Simulation summary

trigonal PaVSiO6 [P312, trigonal] by DFT (r2SCAN) => shortest Si–O bond length 1.79 Å, shortest V–O bond length 1.98 Å, shortest Pa–O bond length 2.21 Å
BaZn4Ge3 [P4/mmm] by DFT (r2SCAN) => minimum Ge–Ge interatomic distance 2.58 Å, shortest Zn–Ge bond length 2.60 Å, shortest Ba–Zn bond length 3.42 Å